Computed values

Formula  Case  Theory  Remark  Quadrupole coupling C_Q of ⁶⁷Zn [MHz]  Field-gradient asymmetry η
a-GaZnO (Ga:Zn = 1:5)  Zn atom (bonded to 4 O; 2.76 Å from the defect) at an O vacancy (charge +2; the missing O was bonded to 4 Zn; nearest metals Zn at 2.1 Å, Zn at 2.6 Å, Zn at 2.7 Å, Zn at 2.8 Å and Zn at 3.4 Å)  r2SCAN  such values missed their lab check; a learned potential made the glass  40.8  0.47